Calculated properties

compound  space group  method  result
C12H14N6O  Cc, monoclinic  r²SCAN+rVV10  mean Bader charge on carbon atoms 0.39 e; mean Bader charge on hydrogen atoms 0.09 e; mean Bader charge on oxygen atoms -1.14 e; mean Bader charge on nitrogen atoms -0.80 e
CsV2TeO8  P-3  r²SCAN  mean Bader charge on cesium atoms 0.92 e; mean Bader charge on vanadium atoms 2.24 e; mean Bader charge on tellurium atoms 3.16 e; mean Bader charge on oxygen atoms -1.07 e
CuMgSc2  P4/mmm, tetragonal  r²SCAN  mean Bader charge on scandium atoms 1.24 e; mean Bader charge on magnesium atoms -0.43 e; mean Bader charge on copper atoms -2.05 e
Ni16Zr3Lu5As12  P-62m, hexagonal  r²SCAN  mean Bader charge on lutetium atoms 1.72 e; mean Bader charge on zirconium atoms 1.63 e; mean Bader charge on nickel atoms -0.18 e; mean Bader charge on arsenic atoms -0.89 e
ScRb6Se4  P63mc, hexagonal  r²SCAN+rVV10  mean Bader charge on rubidium atoms 0.72 e; mean Bader charge on scandium atoms 1.70 e; mean Bader charge on selenium atoms -1.45 e
ZnTa4B  P4/mcc, tetragonal  r²SCAN  mean Bader charge on tantalum atoms 0.61 e; mean Bader charge on zinc atoms -0.89 e; mean Bader charge on boron atoms -1.56 e
Cu2Ni2Sr3As4  P-3m1, trigonal  r²SCAN  mean Bader charge on strontium atoms 1.40 e; mean Bader charge on nickel atoms 0.06 e; mean Bader charge on copper atoms -0.16 e; mean Bader charge on arsenic atoms -1.00 e
CeI4O12  P42/n, tetragonal  r²SCAN+rVV10  mean Bader charge on cerium atoms 2.54 e; mean Bader charge on iodine atoms 2.71 e; mean Bader charge on oxygen atoms -1.11 e
CoNiY2O6  R-3, rhombohedral  r²SCAN+U  mean Bader charge on yttrium atoms 2.24 e; mean Bader charge on nickel atoms 1.35 e; mean Bader charge on cobalt atoms 1.66 e; mean Bader charge on oxygen atoms -1.25 e
Sc6Co5Cu  Immm  r²SCAN  mean Bader charge on scandium atoms 1.44 e; mean Bader charge on cobalt atoms -1.45 e; mean Bader charge on copper atoms -1.40 e
CrFeAg2O4  P-3m1, trigonal  r²SCAN+U  mean Bader charge on silver atoms 0.52 e; mean Bader charge on iron atoms 1.92 e; mean Bader charge on chromium atoms 1.86 e; mean Bader charge on oxygen atoms -1.21 e
HfZrCS  P63mc  r²SCAN  mean Bader charge on hafnium atoms 1.89 e; mean Bader charge on zirconium atoms 1.78 e; mean Bader charge on carbon atoms -2.25 e; mean Bader charge on sulfur atoms -1.42 e